First-principles data

[DFT-PBEsol] CoInSi (P21/m): theoretical density = 7.339 g/cm3, mean nearest-neighbour (NN) spacing = 2.395 Å, lattice parameter a = 4.607 Å, b = 3.951 Å, c-axis length = 5.261 Å, cell angle beta (conventional cell) = 107.5 deg
[MACE-MPA-0+D3(BJ) (machine-learned potential)] triclinic copper(II) metavanadate (P1̄, triclinic), +1% uniaxial strain along [001]: wavenumber of the lowest-lying optical phonon at the Brillouin zone centre (negative if imaginary) = 100.2 1/cm
[r2SCAN+D3(BJ)-ATM] orthorhombic SnIr₃Ti₃Li₃Si₂ (Imm2, orthorhombic) (remark: doubtful): electron band mass = 0.77 m_e
[DFT-r2SCAN] tetragonal magnesium zinc telluride MgZnTe₂ (I4̄2d, tetragonal), +0.5% biaxial strain in the (110) plane (remark: without LO-TO splitting): ω_max(Γ) = 258 1/cm